Relaxed structures from a DFT study of interstitial H near the interface of pseudomorphic Si on Si0.75Ge0.25(001)

They can include metastable forms and reference structures, such as a clean host or a free molecule. Learned potentials proposed many of the starting structures, and made any amorphous part.

A periodic cell (Ge30HSi210, charge -1), relaxed in r2SCAN:
241
Lattice="12.287 0 0 0 12.287 0 0 0 32.6992" pbc="T T T"
Si 7.988 0.604 0.691
Si 11.671 1.87 0.695
Si 3.066 3.061 0.713
Si 6.745 4.33 0.693
Ge 10.443 5.526 0.718
Si 1.848 6.747 0.71
Si 5.523 7.999 0.706
Ge 9.207 9.219 0.716
Ge 0.636 10.405 0.691
Si 4.31 11.673 0.715
Si 6.164 6.167 2.05
Ge 0.014 0.025 2.08
Si 3.693 1.227 2.073
Ge 7.377 2.466 2.076
Si 11.071 3.666 2.099
Si 2.43 4.896 2.054
Si 9.842 7.377 2.113
Si 1.242 8.559 2.1
Si 4.904 9.829 2.079
Si 8.552 11.079 2.081
Si 5.52 1.814 3.445
Si 0.609 4.315 3.444
Ge 4.289 5.548 3.423
Si 7.986 6.774 3.423
Si 3.069 9.22 3.45
Si 6.733 10.449 3.446
Si 1.88 0.615 3.451
Si 9.248 3.058 3.46
Si 11.688 7.969 3.46
Ge 10.403 11.675 3.481
Si 6.144 0.003 4.815
Ge 1.221 2.457 4.844
Ge 8.611 4.923 4.829
Si 0.004 6.134 4.832
Si 3.645 7.387 4.817
Si 7.363 8.596 4.768
Si 11.074 9.8 4.805
Si 2.488 11.076 4.8
Si 9.81 1.255 4.868
Ge 4.914 3.66 4.851
Si 7.96 0.647 6.189
Si 11.641 1.843 6.236
Si 3.058 3.077 6.25
Si 6.768 4.292 6.229
Si 10.477 5.516 6.218
Si 1.839 6.745 6.192
Ge 5.53 7.957 6.172
Ge 9.219 9.166 6.17
Ge 0.625 10.463 6.189
Si 4.3 11.722 6.168
Si 1.219 8.577 7.541
Si 12.285 0.028 7.599
Si 3.688 1.236 7.577
Si 7.369 2.462 7.578
Si 11.058 3.684 7.596
Si 2.45 4.921 7.581
Si 6.136 6.108 7.582
Si 9.811 7.316 7.576
Ge 4.925 9.875 7.558
Ge 8.615 11.078 7.572
Si 1.848 0.635 8.938
Si 5.525 1.871 8.929
Si 9.208 3.059 8.945
Si 0.617 4.305 8.95
Si 4.299 5.495 8.937
Si 7.976 6.71 8.923
Ge 3.032 9.228 8.949
Si 6.771 10.451 8.949
Ge 11.661 7.987 8.95
Si 10.47 11.683 8.971
Ge 6.17 0.026 10.316
Si 9.819 1.223 10.307
Si 1.261 2.474 10.298
Si 4.909 3.678 10.321
Si 8.563 4.889 10.294
Si 0.023 6.131 10.324
Ge 3.69 7.335 10.347
Ge 7.38 8.582 10.315
Si 11.052 9.851 10.349
Si 2.398 11.087 10.313
Si 8.021 0.633 11.716
Ge 11.694 1.812 11.675
Si 3.069 3.082 11.689
Si 6.747 4.295 11.683
Ge 10.414 5.558 11.666
Si 1.822 6.735 11.723
Si 5.546 7.947 11.723
Si 9.219 9.243 11.707
Si 0.609 10.437 11.698
Ge 4.257 11.685 11.693
Si 7.385 2.475 13.046
Si 1.246 8.602 13.047
Si 3.64 1.251 13.068
Ge 11.055 3.691 13.096
Si 2.466 4.909 13.07
Si 6.148 6.12 13.077
Si 9.785 7.404 13.062
Ge 4.92 9.801 13.104
Si 8.603 11.07 13.072
Si 0.006 12.245 13.083
Si 1.84 0.577 14.429
Ge 5.521 1.847 14.435
Si 9.175 3.098 14.446
Si 0.648 4.295 14.434
Si 4.3 5.53 14.436
Si 7.975 6.764 14.438
Ge 11.657 8.017 14.425
Si 10.443 11.659 14.427
Si 3.043 9.19 14.464
Si 6.789 10.453 14.462
Ge 9.801 1.228 15.808
Ge 1.236 2.438 15.819
Si 4.914 3.717 15.819
Si 8.59 4.931 15.806
Ge 0.015 6.125 15.832
Si 3.687 7.362 15.81
Si 7.375 8.601 15.807
Si 11.041 9.861 15.827
Si 2.448 11.043 15.806
Si 6.132 12.265 15.822
Si 7.943 0.6 17.192
Si 11.657 1.838 17.201
Si 3.101 3.084 17.187
Si 6.759 4.312 17.166
Si 10.417 5.516 17.188
Si 1.875 6.761 17.201
Si 5.529 7.99 17.161
Si 9.208 9.213 17.173
Si 0.606 10.452 17.171
Si 4.286 11.661 17.166
Si 12.284 0 18.537
Si 3.689 1.229 18.52
Si 7.359 2.462 18.527
Si 11.044 3.68 18.536
Si 2.468 4.912 18.543
Si 6.143 6.146 18.52
Si 9.827 7.373 18.532
Si 1.23 8.609 18.527
Si 4.898 9.822 18.526
Si 8.579 11.05 18.532
Si 1.851 0.616 19.876
Si 5.524 1.837 19.885
Si 9.202 3.069 19.886
Si 0.607 4.298 19.874
Si 4.311 5.537 19.886
Si 7.979 6.763 19.881
Si 11.673 7.988 19.883
Si 3.061 9.215 19.89
Si 6.742 10.433 19.888
Si 10.428 11.67 19.872
Si 9.822 1.226 21.233
Si 1.226 2.457 21.225
Si 4.911 3.684 21.231
Si 8.589 4.917 21.235
Si 12.269 6.127 21.228
Si 3.67 7.37 21.242
Si 7.357 8.593 21.247
Si 11.029 9.836 21.228
Si 2.447 11.056 21.239
Si 6.135 12.281 21.24
Si 7.983 0.606 22.586
Si 11.665 1.86 22.581
Si 3.071 3.058 22.583
Si 6.75 4.296 22.587
Si 10.427 5.543 22.586
Si 1.837 6.689 22.56
Si 5.511 7.98 22.593
Si 9.205 9.208 22.591
Si 0.569 10.501 22.556
Si 4.292 11.659 22.591
H 2.783 9.12 22.755
Si 1.486 8.69 23.739
Si 12.268 0.024 23.937
Si 3.69 1.219 23.931
Si 7.372 2.453 23.934
Si 11.053 3.7 23.931
Si 2.449 4.887 23.938
Si 6.145 6.142 23.937
Si 4.912 9.824 23.947
Si 8.612 11.059 23.942
Si 9.862 7.389 23.955
Si 11.786 8.026 25.194
Si 1.842 0.613 25.284
Si 5.528 1.841 25.286
Si 9.215 3.071 25.285
Si 0.606 4.305 25.294
Si 4.294 5.531 25.282
Si 8 6.761 25.275
Si 3.109 9.23 25.344
Si 6.767 10.444 25.279
Si 10.449 11.672 25.297
Si 9.829 1.229 26.642
Si 1.226 2.458 26.637
Si 4.914 3.688 26.633
Si 8.603 4.918 26.634
Si 12.281 6.18 26.605
Si 7.385 8.601 26.632
Si 11.077 9.801 26.606
Si 6.147 12.284 26.635
Si 3.69 7.368 26.656
Si 2.457 11.068 26.659
Si 7.983 0.616 27.991
Si 11.674 1.845 27.994
Si 3.072 3.075 27.986
Si 6.758 4.299 27.985
Si 10.457 5.532 27.972
Si 1.834 6.755 27.982
Si 5.544 7.979 27.985
Si 9.233 9.219 27.974
Si 0.605 10.444 27.984
Si 4.303 11.684 27.995
Si 3.691 1.239 29.347
Si 7.369 2.457 29.343
Si 11.059 3.693 29.341
Si 2.456 4.919 29.335
Si 6.145 6.139 29.341
Si 9.83 7.37 29.326
Si 1.233 8.604 29.332
Si 4.921 9.825 29.328
Si 8.604 11.056 29.335
Si 0.001 12.285 29.338
Si 1.845 0.615 30.691
Si 5.528 1.85 30.706
Si 9.213 3.07 30.691
Si 0.621 4.302 30.691
Si 4.297 5.532 30.694
Si 7.987 6.758 30.683
Si 11.674 7.981 30.675
Si 3.083 9.21 30.684
Si 6.757 10.446 30.685
Si 10.445 11.68 30.687
Si 9.831 1.23 32.05
Si 1.231 2.459 32.046
Si 8.579 4.913 32.03
Si 0.021 6.154 32.035
Si 7.346 8.594 32.03
Si 11.056 9.825 32.01
Si 2.497 11.062 32.028
Si 6.145 12.284 32.048
Si 4.904 3.692 32.057
Si 3.685 7.373 32.054

A periodic cell (Ge30HSi210, charge -1), relaxed in r2SCAN:
241
Lattice="12.287 0 0 0 12.287 0 0 0 32.6992" pbc="T T T"
Si 7.984 0.601 0.689
Si 11.667 1.869 0.693
Si 3.062 3.059 0.713
Si 6.738 4.325 0.692
Ge 10.438 5.524 0.717
Si 1.844 6.746 0.709
Si 5.518 7.999 0.708
Ge 9.203 9.218 0.713
Ge 0.632 10.404 0.689
Si 4.305 11.671 0.714
Si 6.16 6.165 2.048
Ge 0.011 0.024 2.079
Si 3.691 1.225 2.072
Ge 7.375 2.464 2.075
Si 11.068 3.665 2.098
Si 2.426 4.895 2.054
Si 9.839 7.376 2.111
Si 1.239 8.559 2.099
Si 4.901 9.829 2.08
Si 8.55 11.078 2.08
Si 5.518 1.813 3.444
Si 0.606 4.314 3.443
Ge 4.286 5.547 3.422
Si 7.983 6.772 3.421
Si 3.066 9.22 3.449
Si 6.731 10.448 3.446
Si 1.879 0.614 3.45
Si 9.245 3.057 3.459
Si 11.686 7.968 3.459
Ge 10.401 11.674 3.479
Si 6.143 0.003 4.815
Ge 1.221 2.456 4.843
Ge 8.611 4.922 4.827
Si 0.003 6.134 4.83
Si 3.645 7.386 4.816
Si 7.362 8.595 4.766
Si 11.073 9.799 4.803
Si 2.488 11.075 4.799
Si 9.81 1.254 4.867
Ge 4.914 3.659 4.85
Si 7.96 0.646 6.188
Si 11.641 1.842 6.235
Si 3.058 3.076 6.248
Si 6.768 4.291 6.228
Si 10.477 5.515 6.217
Si 1.839 6.744 6.191
Ge 5.529 7.957 6.171
Ge 9.219 9.165 6.169
Ge 0.624 10.462 6.188
Si 4.3 11.722 6.167
Si 1.22 8.577 7.54
Si -0.001 0.028 7.598
Si 3.69 1.236 7.577
Si 7.371 2.462 7.577
Si 11.06 3.684 7.594
Si 2.452 4.921 7.579
Si 6.138 6.108 7.581
Si 9.813 7.316 7.575
Ge 4.927 9.875 7.557
Ge 8.617 11.078 7.571
Si 1.85 0.635 8.938
Si 5.527 1.871 8.928
Si 9.211 3.059 8.944
Si 0.62 4.304 8.948
Si 4.302 5.495 8.935
Si 7.978 6.71 8.922
Ge 11.663 7.988 8.949
Ge 3.034 9.228 8.948
Si 6.773 10.451 8.948
Si 10.472 11.683 8.97
Ge 6.174 0.026 10.315
Si 9.823 1.224 10.306
Si 1.264 2.475 10.298
Si 4.912 3.679 10.32
Si 8.567 4.889 10.293
Si 0.027 6.131 10.322
Ge 3.694 7.336 10.346
Ge 7.384 8.583 10.313
Si 11.056 9.852 10.347
Si 2.402 11.088 10.313
Si 8.026 0.634 11.715
Ge 11.698 1.813 11.675
Si 3.074 3.082 11.688
Si 6.751 4.296 11.682
Ge 10.419 5.558 11.664
Si 1.827 6.735 11.72
Si 5.551 7.949 11.721
Si 9.224 9.244 11.706
Si 0.614 10.438 11.698
Ge 4.262 11.686 11.693
Si 7.39 2.476 13.045
Si 1.252 8.603 13.044
Si 3.647 1.253 13.069
Ge 11.058 3.691 13.096
Si 2.47 4.91 13.068
Si 6.155 6.122 13.075
Si 9.793 7.405 13.058
Ge 4.928 9.802 13.103
Si 8.611 11.072 13.071
Si 0.012 12.247 13.083
Si 1.847 0.579 14.43
Ge 5.529 1.847 14.436
Si 9.177 3.101 14.447
Si 0.653 4.295 14.432
Si 4.305 5.533 14.433
Si 7.985 6.765 14.434
Ge 11.664 8.018 14.421
Si 10.451 11.662 14.428
Si 3.05 9.191 14.462
Si 6.798 10.454 14.461
Ge 9.807 1.232 15.808
Ge 1.242 2.44 15.82
Si 4.922 3.721 15.815
Si 8.596 4.936 15.808
Ge 0.019 6.125 15.828
Si 3.694 7.363 15.808
Si 7.392 8.602 15.803
Si 11.05 9.861 15.825
Si 2.457 11.044 15.805
Si 6.146 12.266 15.824
Si 5.545 7.99 17.149
Si 7.958 0.596 17.198
Si 11.661 1.841 17.203
Si 3.111 3.088 17.183
Si 6.762 4.317 17.167
Si 10.423 5.523 17.189
Si 1.878 6.764 17.196
Si 9.221 9.216 17.176
Si 0.614 10.453 17.17
Si 4.297 11.662 17.163
Si 3.702 1.233 18.515
Si 7.366 2.465 18.52
Si 11.05 3.686 18.537
Si 2.467 4.915 18.541
Si 6.149 6.155 18.524
Si 9.846 7.381 18.538
Si 1.225 8.604 18.526
Si 4.928 9.822 18.514
Si 8.613 11.052 18.545
Si 12.276 12.283 18.535
Si 1.848 0.624 19.85
Si 5.537 1.84 19.881
Si 9.207 3.067 19.881
Si 0.612 4.301 19.88
Si 4.309 5.536 19.886
Si 7.991 6.769 19.879
Si 11.673 8.022 19.904
Si 3.08 9.214 19.853
Si 6.763 10.44 19.883
Si 10.46 11.638 19.911
Si 6.155 -0.001 21.237
Si 9.832 1.222 21.221
Si 1.23 2.454 21.228
Si 4.917 3.684 21.23
Si 8.598 4.917 21.228
Si 12.282 6.149 21.219
Si 3.681 7.378 21.233
Si 7.383 8.605 21.243
Si 2.5 11.075 21.168
Si 11.173 9.865 21.32
Si 7.997 0.613 22.578
Si 11.655 1.865 22.575
Si 3.076 3.063 22.582
Si 6.758 4.298 22.583
Si 10.439 5.543 22.579
Si 1.837 6.731 22.577
Si 5.531 7.986 22.582
Si 9.248 9.232 22.56
Si 4.299 11.668 22.569
Si 0.873 10.532 22.773
H 2.17 10.964 23.754
Si 3.676 1.215 23.924
Si 7.37 2.451 23.931
Si 11.052 3.703 23.929
Si 2.457 4.901 23.93
Si 6.134 6.139 23.932
Si 9.813 7.383 23.925
Si 4.898 9.825 23.925
Si 8.592 11.05 23.928
Si 12.241 0.056 23.956
Si 1.222 8.532 23.956
Si 1.829 0.611 25.275
Si 5.519 1.838 25.274
Si 9.212 3.071 25.282
Si 0.611 4.301 25.287
Si 4.294 5.526 25.285
Si 7.979 6.755 25.279
Si 11.653 7.967 25.287
Si 3.056 9.212 25.273
Si 6.746 10.435 25.272
Si 10.416 11.683 25.288
Si 9.818 1.232 26.647
Si 1.233 2.458 26.636
Si 4.909 3.68 26.63
Si 8.594 4.912 26.634
Si 12.278 6.138 26.643
Si 3.688 7.376 26.631
Si 7.367 8.599 26.631
Si 11.057 9.831 26.626
Si 2.446 11.056 26.622
Si 6.132 12.28 26.628
Si 7.969 0.615 27.987
Si 11.672 1.848 27.987
Si 3.068 3.079 27.989
Si 6.749 4.295 27.985
Si 10.436 5.518 27.991
Si 1.845 6.759 27.982
Si 5.529 7.976 27.983
Si 9.213 9.216 27.979
Si 0.614 10.445 27.982
Si 4.285 11.67 27.98
Si -0.001 0 29.332
Si 3.681 1.231 29.336
Si 7.357 2.453 29.343
Si 11.051 3.681 29.349
Si 2.457 4.921 29.339
Si 6.136 6.138 29.338
Si 9.82 7.368 29.331
Si 1.228 8.601 29.332
Si 4.913 9.824 29.325
Si 8.595 11.059 29.335
Si 1.84 0.614 30.688
Si 5.516 1.843 30.701
Si 9.202 3.064 30.694
Si 0.617 4.302 30.69
Si 4.293 5.532 30.699
Si 7.976 6.755 30.683
Si 11.668 7.979 30.674
Si 3.078 9.209 30.683
Si 6.749 10.443 30.683
Si 10.442 11.679 30.681
Si 9.828 1.225 32.05
Si 1.227 2.458 32.044
Si 8.572 4.909 32.03
Si 0.016 6.152 32.035
Si 7.34 8.593 32.03
Si 11.052 9.824 32.007
Si 2.492 11.061 32.027
Si 6.139 12.282 32.046
Si 4.897 3.687 32.055
Si 3.682 7.374 32.056

A periodic cell (Ge30HSi210, charge -1), relaxed in r2SCAN:
241
Lattice="12.287 0 0 0 12.287 0 0 0 32.6992" pbc="T T T"
Si 7.988 0.602 0.689
Si 11.671 1.869 0.694
Si 3.067 3.059 0.712
Si 6.743 4.325 0.691
Ge 10.441 5.525 0.716
Si 1.848 6.746 0.709
Si 5.521 7.997 0.706
Ge 9.206 9.217 0.715
Ge 0.635 10.404 0.691
Si 4.308 11.671 0.716
Si 6.163 6.164 2.048
Ge 0.014 0.024 2.08
Si 3.693 1.225 2.073
Ge 7.378 2.464 2.075
Si 11.071 3.666 2.097
Si 2.43 4.895 2.054
Si 9.841 7.376 2.112
Si 1.242 8.559 2.1
Si 4.903 9.828 2.079
Si 8.552 11.078 2.08
Si 5.521 1.813 3.445
Si 0.609 4.315 3.443
Ge 4.289 5.548 3.422
Si 7.985 6.772 3.421
Si 3.069 9.22 3.45
Si 6.733 10.448 3.445
Si 1.881 0.615 3.451
Si 9.248 3.058 3.459
Si 11.688 7.968 3.459
Ge 10.403 11.675 3.48
Si 6.145 0.003 4.815
Ge 1.221 2.458 4.843
Ge 8.612 4.923 4.828
Si 0.005 6.135 4.831
Si 3.646 7.387 4.816
Si 7.364 8.595 4.766
Si 11.075 9.8 4.804
Si 2.489 11.076 4.8
Si 9.811 1.255 4.867
Ge 4.915 3.659 4.851
Si 7.961 0.647 6.188
Si 11.642 1.844 6.235
Si 3.059 3.078 6.249
Si 6.769 4.292 6.228
Si 10.478 5.517 6.217
Si 1.84 6.746 6.191
Ge 5.531 7.958 6.172
Ge 9.22 9.166 6.169
Ge 0.625 10.463 6.189
Si 4.301 11.723 6.168
Si 1.221 8.579 7.541
Si -0.001 0.029 7.599
Si 3.689 1.237 7.576
Si 7.371 2.463 7.577
Si 11.06 3.686 7.595
Si 2.452 4.923 7.58
Si 6.138 6.109 7.581
Si 9.813 7.317 7.575
Ge 4.927 9.877 7.558
Ge 8.617 11.079 7.571
Si 1.849 0.637 8.938
Si 5.526 1.873 8.927
Si 9.21 3.061 8.944
Si 0.619 4.307 8.948
Si 4.301 5.497 8.936
Si 7.978 6.713 8.921
Ge 3.034 9.23 8.949
Si 6.772 10.453 8.949
Ge 11.663 7.989 8.95
Si 10.471 11.685 8.97
Ge 6.171 0.029 10.314
Si 9.821 1.226 10.306
Si 1.263 2.477 10.298
Si 4.912 3.681 10.319
Si 8.566 4.892 10.292
Si 0.026 6.133 10.323
Ge 3.693 7.338 10.347
Ge 7.382 8.584 10.314
Si 11.054 9.854 10.348
Si 2.4 11.09 10.314
Si 8.021 0.638 11.714
Ge 11.695 1.815 11.674
Si 3.072 3.085 11.687
Si 6.75 4.301 11.68
Ge 10.417 5.56 11.665
Si 1.825 6.738 11.722
Si 5.548 7.95 11.723
Si 9.222 9.246 11.707
Si 0.612 10.44 11.698
Ge 4.26 11.69 11.694
Si 7.388 2.482 13.045
Si 1.249 8.606 13.046
Si 3.645 1.257 13.069
Ge 11.056 3.693 13.097
Si 2.47 4.912 13.069
Si 6.151 6.122 13.077
Si 9.79 7.407 13.06
Ge 4.923 9.805 13.103
Si 8.604 11.075 13.069
Si 0.009 12.251 13.082
Si 1.843 0.585 14.429
Ge 5.526 1.859 14.436
Si 9.175 3.106 14.448
Si 0.652 4.295 14.431
Si 4.302 5.533 14.438
Si 7.981 6.766 14.435
Ge 11.661 8.019 14.423
Si 10.443 11.667 14.422
Si 3.047 9.194 14.464
Si 6.792 10.457 14.461
Ge 9.805 1.235 15.808
Ge 1.246 2.446 15.825
Si 4.915 3.724 15.829
Si 8.586 4.936 15.812
Ge 0.022 6.125 15.827
Si 3.691 7.365 15.809
Si 7.379 8.601 15.803
Si 11.04 9.868 15.818
Si 2.453 11.05 15.802
Si 6.141 12.276 15.817
Si 7.949 0.607 17.195
Si 11.662 1.846 17.199
Si 3.102 3.103 17.205
Si 6.752 4.333 17.181
Si 10.423 5.518 17.18
Si 1.881 6.755 17.198
Si 5.538 7.985 17.157
Si 9.212 9.216 17.168
Si 0.602 10.46 17.158
Si 4.295 11.679 17.156
Si 0.001 0.005 18.532
Si 3.692 1.236 18.525
Si 7.357 2.471 18.525
Si 11.05 3.687 18.537
Si 9.831 7.373 18.523
Si 1.226 8.612 18.498
Si 4.917 9.834 18.493
Si 8.589 11.052 18.533
Si 2.498 4.936 18.572
Si 6.107 6.151 18.552
Si 3.061 9.259 19.817
Si 1.845 0.628 19.881
Si 5.524 1.856 19.89
Si 9.205 3.07 19.881
Si 0.616 4.31 19.87
Si 7.982 6.758 19.865
Si 11.679 7.989 19.871
Si 6.748 10.435 19.881
Si 10.441 11.669 19.876
Si 4.27 5.649 19.976
Si 6.144 0.003 21.227
Si 9.827 1.225 21.229
Si 1.226 2.47 21.223
Si 4.899 3.721 21.21
Si 8.583 4.914 21.228
Si 12.265 6.131 21.225
Si 7.397 8.594 21.229
Si 11.068 9.833 21.23
Si 2.467 11.061 21.216
Si 3.599 7.635 21.425
H 3.161 8.935 22.405
Si 7.989 0.602 22.58
Si 11.674 1.843 22.576
Si 3.077 3.066 22.572
Si 6.746 4.285 22.575
Si 10.426 5.527 22.576
Si 1.788 6.716 22.605
Si 5.597 7.981 22.607
Si 9.229 9.216 22.58
Si 0.63 10.439 22.57
Si 4.306 11.66 22.573
Si 3.692 1.22 23.918
Si 7.373 2.447 23.926
Si 11.055 3.685 23.928
Si 2.446 4.889 23.933
Si 6.162 6.124 23.936
Si 9.83 7.37 23.936
Si 1.235 8.593 23.922
Si 4.92 9.817 23.923
Si 8.605 11.052 23.938
Si 0.003 12.281 23.922
Si 1.847 0.609 25.275
Si 5.528 1.838 25.278
Si 9.213 3.066 25.281
Si 0.609 4.291 25.29
Si 4.296 5.528 25.272
Si 7.992 6.75 25.29
Si 11.674 7.994 25.282
Si 3.076 9.209 25.27
Si 6.753 10.447 25.284
Si 10.45 11.671 25.282
Si 6.148 0 26.637
Si 9.832 1.226 26.636
Si 1.227 2.448 26.636
Si 4.914 3.685 26.625
Si 8.605 4.907 26.64
Si 12.282 6.144 26.632
Si 3.685 7.372 26.628
Si 7.375 8.601 26.631
Si 11.053 9.826 26.639
Si 2.461 11.05 26.627
Si 7.985 0.616 27.989
Si 11.675 1.839 27.991
Si 3.075 3.07 27.981
Si 6.754 4.294 27.984
Si 10.447 5.52 27.989
Si 1.844 6.755 27.979
Si 5.531 7.98 27.976
Si 9.212 9.215 27.99
Si 0.617 10.442 27.98
Si 4.3 11.672 27.982
Si 3.687 1.229 29.337
Si 7.368 2.455 29.342
Si 11.061 3.682 29.348
Si 2.459 4.915 29.332
Si 6.137 6.139 29.332
Si 9.826 7.366 29.334
Si 1.233 8.6 29.332
Si 4.918 9.823 29.326
Si 8.598 11.059 29.341
Si 0.004 12.282 29.337
Si 1.846 0.613 30.691
Si 5.525 1.842 30.699
Si 9.211 3.067 30.693
Si 0.624 4.301 30.691
Si 4.296 5.529 30.693
Si 7.977 6.756 30.681
Si 11.673 7.979 30.675
Si 3.082 9.208 30.683
Si 6.751 10.444 30.686
Si 10.447 11.676 30.686
Si 9.833 1.227 32.05
Si 1.233 2.457 32.045
Si 8.576 4.911 32.029
Si 0.021 6.152 32.034
Si 7.343 8.592 32.031
Si 11.055 9.822 32.011
Si 2.496 11.059 32.028
Si 6.142 12.282 32.048
Si 4.903 3.686 32.052
Si 3.684 7.37 32.053
